First-principles data

wurtzite gallium(III) nitride, beryllium-iron pair (Be_i–Fe_Ga), charge +1, spin 2, about Cs symmetry, nucleus: Ga with 4 N at 1.94 to 1.95 Å, 2.9 Å from the atom with the most spin
functional: PBEsol on HSE06 geometries
⁶⁹Ga quadrupolar coupling constant C_Q: -5.36 MHz
spin-up minus spin-down electron count in the atom's Voronoi cell: 0.014 electrons

beta-gallium(III) oxide, titanium-lithium pair (TiGa–LiGa), charge 0, spin 1/2, on the Ga site with 4 O at a mean 1.84 Å and the Ga site with 6 O at a mean 2.00 Å, about C1 symmetry, nucleus: Ga with 4 O at 1.82 to 1.86 Å, 3.3 Å from the atom with the most spin
functional: DD-PBE0 on HSE06 geometries
⁶⁹Ga quadrupolar coupling constant C_Q: 16.5 MHz
spin-up minus spin-down electron count in the atom's Voronoi cell: -0.002 electrons